Relaxed structures from a DFT study of CH3O adsorbed on Mo(321) precovered with 6.3 Br per nm²

They can include metastable forms and reference structures, such as a clean host or a free molecule. Learned potentials proposed many of the starting structures, and made any amorphous part.

A slab (Br7CH3Mo66O), relaxed in rev-vdW-DF2 with the first 30 atoms held:
78
Lattice="9.9571 0 0 -1.9914 11.1768 0 0 0 25" pbc="T T F"
Mo 0 0 6
Mo 7.966 1.863 6
Mo 5.974 3.726 6
Mo 3.983 5.588 6
Mo 1.991 7.451 6
Mo 0 9.314 6
Mo 2.987 0.532 6.841
Mo 0.996 2.395 6.841
Mo 8.961 4.258 6.841
Mo 6.97 6.121 6.841
Mo 4.978 7.983 6.841
Mo 2.987 9.846 6.841
Mo 5.974 1.065 7.683
Mo 3.983 2.927 7.683
Mo 1.991 4.79 7.683
Mo 0 6.653 7.683
Mo 7.966 8.516 7.683
Mo 5.974 10.379 7.683
Mo 8.961 1.597 8.525
Mo 6.97 3.46 8.525
Mo 4.978 5.322 8.525
Mo 2.987 7.185 8.525
Mo 0.996 9.048 8.525
Mo -0.996 10.911 8.525
Mo 3.983 0.266 9.366
Mo 1.991 2.129 9.366
Mo 0 3.992 9.366
Mo 7.966 5.854 9.366
Mo 5.974 7.717 9.366
Mo 3.983 9.58 9.366
Mo 6.983 0.794 10.229
Mo 4.998 2.667 10.204
Mo 2.997 4.54 10.221
Mo 1.013 6.389 10.21
Mo -0.97 8.257 10.226
Mo 6.997 10.114 10.215
Mo 7.987 3.171 11.026
Mo 0.035 1.31 11.059
Mo 6.003 5.04 11.063
Mo 4.012 6.912 11.074
Mo 2.044 8.765 11.063
Mo 0.045 10.641 11.07
Mo 0.986 3.733 11.842
Mo 6.998 7.442 11.843
Mo 5 0.034 11.88
Mo 2.995 1.864 11.88
Mo -0.98 5.578 11.909
Mo 5.013 9.296 11.907
Mo 7.975 0.495 12.747
Mo 3.982 4.184 12.706
Mo 0.022 7.95 12.721
Mo 5.952 2.343 12.791
Mo 1.981 6.061 12.802
Mo 7.995 9.782 12.775
Mo 1.042 1.173 13.492
Mo 8.963 2.919 13.48
Mo 6.967 4.766 13.451
Mo 3.001 8.694 13.504
Mo 1.032 10.38 13.472
Mo 4.979 6.635 13.575
Mo 1.931 3.395 14.316
Mo -0.022 5.305 14.289
Mo 7.876 7.16 14.298
Mo 6.03 8.963 14.263
Mo 4.048 1.631 14.391
Mo 4.008 10.889 14.42
Br 2.928 6.847 15.283
Br -0.848 10.545 15.365
Br 6.217 5.601 15.831
O 4.988 0.643 15.944
Br -0.259 3.28 16.045
Br -0.419 6.964 16.317
Br 3.416 3.242 16.41
Br 5.48 10.019 16.501
H 2.135 10.219 16.972
C 4.456 0.079 17.15
H 3.602 0.684 17.483
H 5.24 0.093 17.921

A slab (Br7CH3Mo66O), relaxed in rev-vdW-DF2 with the first 30 atoms held:
78
Lattice="9.9571 0 0 -1.9914 11.1768 0 0 0 25" pbc="T T F"
Mo 0 0 6
Mo 7.966 1.863 6
Mo 5.974 3.726 6
Mo 3.983 5.588 6
Mo 1.991 7.451 6
Mo 0 9.314 6
Mo 2.987 0.532 6.841
Mo 0.996 2.395 6.841
Mo 8.961 4.258 6.841
Mo 6.97 6.121 6.841
Mo 4.978 7.983 6.841
Mo 2.987 9.846 6.841
Mo 5.974 1.065 7.683
Mo 3.983 2.927 7.683
Mo 1.991 4.79 7.683
Mo 0 6.653 7.683
Mo 7.966 8.516 7.683
Mo 5.974 10.379 7.683
Mo 8.961 1.597 8.525
Mo 6.97 3.46 8.525
Mo 4.978 5.322 8.525
Mo 2.987 7.185 8.525
Mo 0.996 9.048 8.525
Mo -0.996 10.911 8.525
Mo 3.983 0.266 9.366
Mo 1.991 2.129 9.366
Mo 0 3.992 9.366
Mo 7.966 5.854 9.366
Mo 5.974 7.717 9.366
Mo 3.983 9.58 9.366
Mo 6.983 0.794 10.229
Mo 4.998 2.668 10.204
Mo 2.997 4.54 10.221
Mo 1.013 6.389 10.21
Mo -0.97 8.257 10.226
Mo 6.997 10.114 10.215
Mo 7.986 3.171 11.026
Mo 0.035 1.31 11.059
Mo 6.003 5.04 11.063
Mo 4.012 6.912 11.074
Mo 2.044 8.765 11.063
Mo 0.045 10.641 11.07
Mo 0.986 3.733 11.842
Mo 6.998 7.442 11.843
Mo 5 0.034 11.88
Mo 2.995 1.864 11.88
Mo -0.98 5.578 11.909
Mo 5.013 9.296 11.907
Mo 7.976 0.496 12.746
Mo 3.983 4.184 12.706
Mo 0.022 7.95 12.721
Mo 5.952 2.343 12.791
Mo 1.981 6.061 12.802
Mo 7.995 9.782 12.775
Mo 1.042 1.174 13.492
Mo 8.963 2.92 13.481
Mo 6.967 4.767 13.452
Mo 3 8.694 13.504
Mo 1.032 10.38 13.472
Mo 4.979 6.635 13.575
Mo 1.93 3.396 14.316
Mo -0.021 5.305 14.289
Mo 7.876 7.161 14.298
Mo 6.03 8.963 14.263
Mo 4.048 1.63 14.391
Mo 4.007 10.889 14.42
Br 2.928 6.847 15.283
Br -0.851 10.545 15.364
Br 6.217 5.602 15.831
O 4.985 0.641 15.945
Br -0.259 3.281 16.045
Br -0.418 6.966 16.317
Br 3.416 3.242 16.41
Br 5.485 10.023 16.5
H 2.071 10.233 16.946
C 4.447 0.07 17.145
H 3.629 0.707 17.51
H 5.243 0.023 17.902

A slab (Br7CH3Mo66O), relaxed in rev-vdW-DF2 with the first 30 atoms held:
78
Lattice="9.9571 0 0 -1.9914 11.1768 0 0 0 25" pbc="T T F"
Mo 0 0 6
Mo 7.966 1.863 6
Mo 5.974 3.726 6
Mo 3.983 5.588 6
Mo 1.991 7.451 6
Mo 0 9.314 6
Mo 2.987 0.532 6.841
Mo 0.996 2.395 6.841
Mo 8.961 4.258 6.841
Mo 6.97 6.121 6.841
Mo 4.978 7.983 6.841
Mo 2.987 9.846 6.841
Mo 5.974 1.065 7.683
Mo 3.983 2.927 7.683
Mo 1.991 4.79 7.683
Mo 0 6.653 7.683
Mo 7.966 8.516 7.683
Mo 5.974 10.379 7.683
Mo 8.961 1.597 8.525
Mo 6.97 3.46 8.525
Mo 4.978 5.322 8.525
Mo 2.987 7.185 8.525
Mo 0.996 9.048 8.525
Mo -0.996 10.911 8.525
Mo 3.983 0.266 9.366
Mo 1.991 2.129 9.366
Mo 0 3.992 9.366
Mo 7.966 5.854 9.366
Mo 5.974 7.717 9.366
Mo 3.983 9.58 9.366
Mo 6.989 0.788 10.224
Mo 5 2.666 10.204
Mo 3.001 4.532 10.224
Mo 1.01 6.386 10.209
Mo -0.972 8.256 10.23
Mo 6.995 10.108 10.207
Mo 7.992 3.173 11.027
Mo 0.037 1.31 11.062
Mo 6.008 5.041 11.066
Mo 4.015 6.912 11.063
Mo 2.033 8.766 11.068
Mo 0.039 10.627 11.072
Mo 5.001 0.009 11.86
Mo 3.006 1.837 11.908
Mo 0.993 3.736 11.852
Mo -0.979 5.574 11.909
Mo 7.001 7.439 11.858
Mo 5.034 9.287 11.899
Mo 7.995 0.504 12.726
Mo 4 4.197 12.699
Mo 0.043 7.961 12.733
Mo 5.976 2.339 12.776
Mo 1.989 6.057 12.799
Mo 7.998 9.784 12.78
Mo 1.016 1.182 13.48
Mo 8.969 2.933 13.499
Mo 6.977 4.753 13.461
Mo 3.024 8.623 13.472
Mo 4.985 6.626 13.578
Mo 1.014 10.351 13.588
Mo 3.977 1.644 14.28
Mo -0.012 5.31 14.291
Mo 7.874 7.163 14.292
Mo 6 9.005 14.283
Mo 3.994 10.838 14.313
Mo 1.954 3.405 14.351
Br 2.942 6.821 15.305
Br -1.074 10.522 15.316
O 2.201 11.098 15.496
Br 6.231 5.619 15.834
Br -0.222 3.302 16.068
Br -0.405 6.986 16.309
Br 3.498 3.058 16.431
Br 5.312 10.13 16.504
C 1.964 10.834 16.893
H 2.055 9.751 17.063
H 0.954 11.175 17.159
H 4.698 0.199 17.496

A slab (Br7CH3Mo66O), relaxed in rev-vdW-DF2 with the first 30 atoms held:
78
Lattice="9.9571 0 0 -1.9914 11.1768 0 0 0 25" pbc="T T F"
Mo 0 0 6
Mo 7.966 1.863 6
Mo 5.974 3.726 6
Mo 3.983 5.588 6
Mo 1.991 7.451 6
Mo 0 9.314 6
Mo 2.987 0.532 6.841
Mo 0.996 2.395 6.841
Mo 8.961 4.258 6.841
Mo 6.97 6.121 6.841
Mo 4.978 7.983 6.841
Mo 2.987 9.846 6.841
Mo 5.974 1.065 7.683
Mo 3.983 2.927 7.683
Mo 1.991 4.79 7.683
Mo 0 6.653 7.683
Mo 7.966 8.516 7.683
Mo 5.974 10.379 7.683
Mo 8.961 1.597 8.525
Mo 6.97 3.46 8.525
Mo 4.978 5.322 8.525
Mo 2.987 7.185 8.525
Mo 0.996 9.048 8.525
Mo -0.996 10.911 8.525
Mo 3.983 0.266 9.366
Mo 1.991 2.129 9.366
Mo 0 3.992 9.366
Mo 7.966 5.854 9.366
Mo 5.974 7.717 9.366
Mo 3.983 9.58 9.366
Mo 6.988 0.806 10.203
Mo 4.985 2.676 10.221
Mo 3.001 4.528 10.209
Mo 1.022 6.396 10.229
Mo -0.966 8.253 10.217
Mo 6.985 10.106 10.222
Mo 0.021 1.306 11.023
Mo 7.99 3.18 11.059
Mo 6.001 5.044 11.073
Mo 4.032 6.906 11.07
Mo 2.044 8.78 11.076
Mo 0.037 10.623 11.057
Mo 2.972 1.87 11.839
Mo -0.969 5.582 11.842
Mo 4.986 0.001 11.882
Mo 1.009 3.715 11.908
Mo 7.005 7.425 11.9
Mo 5.007 9.351 11.891
Mo 5.966 2.313 12.712
Mo 2.012 6.089 12.727
Mo 7.948 0.5 12.765
Mo 3.965 4.197 12.804
Mo 0.041 7.921 12.777
Mo 7.966 9.805 12.754
Mo 8.951 2.906 13.448
Mo 0.994 1.058 13.476
Mo 4.984 6.819 13.489
Mo 3.042 8.536 13.497
Mo 1.047 10.488 13.492
Mo 6.964 4.769 13.565
Mo 3.909 1.53 14.319
Mo 1.959 3.446 14.289
Mo -0.102 5.298 14.298
Mo 8.015 7.091 14.261
Mo 6.059 9.061 14.396
Mo 4.082 10.968 14.418
Br 4.909 4.971 15.274
Br 1.117 8.684 15.365
Br 8.194 3.729 15.835
O 5.377 10.287 15.88
Br 1.695 1.427 16.043
Br 1.56 5.105 16.314
H 8.396 0.825 16.484
Br 5.285 1.289 16.459
Br 7.262 7.869 16.545
C 6.108 11.019 16.879
H 7.006 10.45 17.154
H 5.466 11.147 17.762
